Within HSE06 + spin-orbit coupling, holes in α-calcium borohydride [Fddd] is found to have a thermoelectric power (TEP) at 900 K with doping of 1e+18 per cubic centimetre of 779 μV K⁻¹, a thermoelectric power (TEP) at 900 K with doping of 1e+19 per cubic centimetre of 581 μV K⁻¹, a thermoelectric power (TEP) at 900 K with doping of 1e+20 per cubic centimetre of 384 μV K⁻¹ and a thermoelectric power (TEP) at 900 K with doping of 1e+21 per cubic centimetre of 195 μV K⁻¹.

Within HSE06 + spin-orbit coupling, conduction-band electrons in SrNbO2N (strontium niobium oxynitride) [Ima2] is found to have a thermoelectric power (TEP) at 900 K with doping of 1e+18 per cubic centimetre of -611 μV K⁻¹, a thermoelectric power (TEP) at 900 K with doping of 1e+19 per cubic centimetre of -415 μV K⁻¹, a thermoelectric power (TEP) at 900 K with doping of 1e+20 per cubic centimetre of -236 μV K⁻¹ and a thermoelectric power (TEP) at 900 K with doping of 1e+21 per cubic centimetre of -132 μV K⁻¹.

Within HSE06 + spin-orbit coupling, electrons in In2TeS4 [I4/m] is found to have a thermoelectric power (TEP) at 900 K with doping of 1e+18 per cubic centimetre of -606 μV K⁻¹, a thermoelectric power (TEP) at 900 K with doping of 1e+19 per cubic centimetre of -408 μV K⁻¹, a thermoelectric power (TEP) at 900 K with doping of 1e+20 per cubic centimetre of -217 μV K⁻¹ and a thermoelectric power (TEP) at 900 K with doping of 1e+21 per cubic centimetre of -76 μV K⁻¹.

Within HSE06 + spin-orbit coupling, conduction-band electrons in Ba3Nb6Si4O26 [P-62m] is found to have a thermoelectric power (TEP) at 900 K with doping of 1e+18 per cubic centimetre of -705 μV K⁻¹, a thermoelectric power (TEP) at 900 K with doping of 1e+19 per cubic centimetre of -506 μV K⁻¹, a thermoelectric power (TEP) at 900 K with doping of 1e+20 per cubic centimetre of -307 μV K⁻¹ and a thermoelectric power (TEP) at 900 K with doping of 1e+21 per cubic centimetre of -115 μV K⁻¹.

Within HSE06 + spin-orbit coupling, conduction-band electrons in BaMg2Sb2 [P-3m1] is found to have a thermoelectric power (TEP) at 900 K with doping of 1e+18 per cubic centimetre of -652 μV K⁻¹, a thermoelectric power (TEP) at 900 K with doping of 1e+19 per cubic centimetre of -460 μV K⁻¹, a thermoelectric power (TEP) at 900 K with doping of 1e+20 per cubic centimetre of -266 μV K⁻¹ and a thermoelectric power (TEP) at 900 K with doping of 1e+21 per cubic centimetre of -97 μV K⁻¹.

Within HSE06 + spin-orbit coupling, holes in Ba2CaIn2As4 [C2/m] is found to have a thermoelectric power (TEP) at 900 K with doping of 1e+18 per cubic centimetre of 84 μV K⁻¹, a thermoelectric power (TEP) at 900 K with doping of 1e+19 per cubic centimetre of 468 μV K⁻¹, a thermoelectric power (TEP) at 900 K with doping of 1e+20 per cubic centimetre of 297 μV K⁻¹ and a thermoelectric power (TEP) at 900 K with doping of 1e+21 per cubic centimetre of 112 μV K⁻¹.

Holes in tetragonal CsAgCl2 was studied in r²SCAN + spin-orbit coupling, where its thermoelectric power (TEP) at 900 K with doping of 1e+18 per cubic centimetre equals 776 μV K⁻¹, its thermoelectric power (TEP) at 900 K with doping of 1e+19 per cubic centimetre equals 578 μV K⁻¹, its thermoelectric power (TEP) at 900 K with doping of 1e+20 per cubic centimetre equals 379 μV K⁻¹ and its thermoelectric power (TEP) at 900 K with doping of 1e+21 per cubic centimetre equals 180 μV K⁻¹.

Electrons in Sr3P3N7 [P2/c] was studied in r²SCAN + spin-orbit coupling, where its thermoelectric power (TEP) at 900 K with doping of 1e+18 per cubic centimetre equals -764 μV K⁻¹, its thermoelectric power (TEP) at 900 K with doping of 1e+19 per cubic centimetre equals -565 μV K⁻¹, its thermoelectric power (TEP) at 900 K with doping of 1e+20 per cubic centimetre equals -367 μV K⁻¹ and its thermoelectric power (TEP) at 900 K with doping of 1e+21 per cubic centimetre equals -170 μV K⁻¹.

Holes in RhSi3P3 [P21] was studied in r²SCAN + spin-orbit coupling, where its thermoelectric power (TEP) at 900 K with doping of 1e+18 per cubic centimetre equals 704 μV K⁻¹, its thermoelectric power (TEP) at 900 K with doping of 1e+19 per cubic centimetre equals 512 μV K⁻¹, its thermoelectric power (TEP) at 900 K with doping of 1e+20 per cubic centimetre equals 315 μV K⁻¹ and its thermoelectric power (TEP) at 900 K with doping of 1e+21 per cubic centimetre equals 128 μV K⁻¹.

Within r²SCAN + spin-orbit coupling, holes in Li4Sr3Ge2N6 [C2/m] is found to have a thermoelectric power (TEP) at 900 K with doping of 1e+18 per cubic centimetre of 745 μV K⁻¹, a thermoelectric power (TEP) at 900 K with doping of 1e+19 per cubic centimetre of 547 μV K⁻¹, a thermoelectric power (TEP) at 900 K with doping of 1e+20 per cubic centimetre of 350 μV K⁻¹ and a thermoelectric power (TEP) at 900 K with doping of 1e+21 per cubic centimetre of 166 μV K⁻¹.

Within r²SCAN + spin-orbit coupling, holes in low-temperature argyrodite Li6AsS5I is found to have a thermoelectric power (TEP) at 900 K with doping of 1e+18 per cubic centimetre of 742 μV K⁻¹, a thermoelectric power (TEP) at 900 K with doping of 1e+19 per cubic centimetre of 544 μV K⁻¹, a thermoelectric power (TEP) at 900 K with doping of 1e+20 per cubic centimetre of 347 μV K⁻¹ and a thermoelectric power (TEP) at 900 K with doping of 1e+21 per cubic centimetre of 159 μV K⁻¹.

Within HSE06 + spin-orbit coupling, holes in KSnSb [P63mc] is found to have a thermoelectric power (TEP) at 900 K with doping of 1e+18 per cubic centimetre of 71 μV K⁻¹, a thermoelectric power (TEP) at 900 K with doping of 1e+19 per cubic centimetre of 310 μV K⁻¹ and a thermoelectric power (TEP) at 900 K with doping of 1e+20 per cubic centimetre of 156 μV K⁻¹.